Calculated properties

Compound	Symmetry	Method	Mean bond length between the Zr site and its 10 nearest neighbours [angstrom]
ZrPt7Si8	Pm	r2SCAN	2.787